DFT results

Ti₆CuTe₂, thin film exposing the (10-10) face, approximately 12 Å thick, indexed in the ordered unit cell, with Hf on the outermost Ti sites; PBEsol; mean nearest-neighbor separation 2.621 angstrom; z_max − z_min of the atomic positions 10.66 angstrom; nearest-neighbour distance from a substitution site to the rest of the slab 2.712 angstrom